{"formula": "Ba2Sr2Ca3 (001)", "sg": "P-1, #2", "case": "17.4-Å-thick slab", "xc": "r2SCAN meta-GGA", "surface energy γ [J/m2]": 0.47}
{"formula": "Pb7S2Se5", "sg": "C2/m, #12", "xc": "r2SCAN meta-GGA", "unit cell dimension a [Å]": 7.493, "cell length b [Å]": 4.328, "unit cell dimension c [Å]": 24.86}
{"formula": "AgGaSe2", "sg": "P-4m2, #115", "case": "neutral interstitial argon atom, periodic cell with 32 atoms", "xc": "r2SCAN meta-GGA", "greatest distance moved by any host atom [Å]": 1.292}
{"formula": "Cs2In2As2O", "sg": "C2/m, #12", "xc": "r2SCAN meta-GGA", "volume per atom [Å³/atom]": 30.2}
{"formula": "NbIr3", "sg": "R-3m", "xc": "revTPSS", "DOS near E_F (about ±0.4 eV) [states/eV per atom]": 0.426}
{"formula": "MgInSiN3", "sg": "Cc, #9", "case": "aluminum replacing silicon, 1 out of 8", "xc": "DFT (PBEsol)", "remark": "doubtful: the cell isn't fully relaxed", "computed largest spacing between adjacent energy levels near the Fermi level [eV]": 2.024, "computed gap between the highest occupied and lowest unoccupied levels [eV]": 0.000}
{"formula": "Sc5Co2Te", "sg": "Fmmm, #69", "xc": "vdW-DF2", "DOS near E_F (about ±0.4 eV) [states/eV per atom]": 1.036}
{"formula": "Ti2InN", "sg": "P63/mmc, #194", "case": "antimony replacing titanium, 1 out of 16", "xc": "TM", "DOS near E_F (about ±0.4 eV) [states/eV per atom]": 0.549}
{"formula": "TiPtAg", "sg": "P2/m, #10", "xc": "DFT (PBEsol)", "remark": "doubtful: the cell and its end members may not have kept one structure", "energy of mixing ΔE_mix (reference states: Pt2Ag and Ti2Ag, both in space group Cmmm) [meV atom⁻¹]": -375.0}
{"formula": "Sc2RuZn4", "sg": "P4/nmm, #129", "case": "gallium replacing zinc, 1 out of 16", "xc": "AM05", "DOS near E_F (about ±0.4 eV) [states/eV per atom]": 0.333}
{"formula": "TaV5W6", "case": "(001)-oriented film, approx. thickness: 13 Å, orientation: {110} (parent cubic basis), substitution: Nb for outermost V", "xc": "HSE06 hybrid DFT", "workfunction [eV]": 4.92}
{"formula": "BaAuSn", "sg": "Imm2, #44", "xc": "r2SCAN meta-GGA", "unit cell dimension a [Å]": 4.989, "cell length b [Å]": 8.258, "unit cell dimension c [Å]": 8.555, "density [g/cm³]": 8.537, "avg. NN distance r_NN [Å]": 3.066, "smallest interatomic separation [Å]": 2.886}